uranous-uranic oxide (U3O8) (P-62m) (initial space group P-62m) was studied in optB86b-vdW+U (remark: doubtful: it includes the strain energy of another functional's geometry), where its energy relative to the Cmmm structure equals 66.14 meV/atom.